crystal & space group & theory & remark & net spin moment [μ_B/atom] & experiment \\
\hline
Fe$_{2}$CrO$_{4}$ & P4$_{1}$22, No. 91 & r2SCAN+U & the magnetic order is undecided & 0.3 & Fe2CrO4 (spinel, Fd-3m): saturation moment per atom 0.29 μB (approximate) \\
NaSr$_{5}$Zn$_{6}$O$_{12}$ & Pm, No. 6 & DFT-r2SCAN & the magnetic order is undecided & 0.0 & - \\
LiBiO3 & Pccn & DFT-HSE06 & - & 0.0 & - \\
Ag$_{10}$Te & P4/nmm, No. 129 & r2SCAN+rVV10 & - & 0.0 & - \\
Mg$_{2}$RhGe & P6$_{3}$/mmc, No. 194 & DFT (LDA) & - & 0.0 & - \\
NbRh4Ga3 & Pmmm & DFT-r2SCAN & - & 0.0 & - \\
KVTeO5 & P21/c & r2SCAN+rVV10 & - & 0.0 & - \\
Ga$_{4}$Sb$_{2}$O$_{9}$ & Pbam, No. 55 & DFT-r2SCAN & - & 0.0 & - \\
Sr$_{2}$Pt$_{6}$Sn & Fm$\bar{3}$m, No. 225 & DFT-PBEsol & - & 0.0 & - \\
RbBaB$_{3}$O$_{6}$ & P6$_{3}$22, No. 182 & DFT-r2SCAN & - & 0.0 & - \\
Ag$_{2}$MgCl$_{4}$ & Fd$\bar{3}$m, No. 227 & r2SCAN+rVV10 & - & 0.0 & - \\
K$_{10}$NaLa$_{9}$H$_{2}$O$_{18}$ & C2/m, No. 12 & DFT-r2SCAN & - & 0.0 & - \\
Cs$_{6}$RhPd$_{23}$Te$_{12}$ & Immm, No. 71 & DFT-r2SCAN & the magnetic order is undecided & 0.0 & - \\
B$_{2}$CN$_{2}$ & P3m1, No. 156 & DFT-r2SCAN & - & 0.0 & - \\
Ti$_{2}$ON & P6$_{3}$/mmc, No. 194 & DFT-r2SCAN & - & 0.0 & - \\
HfAl$_{4}$C$_{4}$ & P$\bar{3}$m1, No. 164 & r2SCANh & - & 0.0 & - \\
MnAlSi$_{62}$ & R3m, No. 160 & DFT-r2SCAN & - & 0.0 & - \\
Ti$_{3}$Re$_{2}$O$_{10}$ & P4$_{2}$/mnm, No. 136 & r2SCAN+U & - & 0.0 & - \\
YPt$_{2}$Al & P6$_{3}$/mmc, No. 194 & DFT-r2SCAN & - & 0.0 & - \\
Zn3GaS4Br & I-4 & r2SCAN+rVV10 & - & 0.0 & - \\
C40 NbGe$_{2}$ & - & DFT-PBEsol & - & 0.0 & - \\
MnHfTe & P4/nmm, No. 129 & DFT-r2SCAN & the magnetic order is undecided & 0.9 & - \\
AcNi$_{2}$As$_{2}$ & P4/nmm, No. 129 & DFT-r2SCAN & - & 0.0 & - \\
TlBaBiTeO$_{6}$ & F$\bar{4}$3m, No. 216 & r2SCAN+rVV10 & - & 0.0 & - \\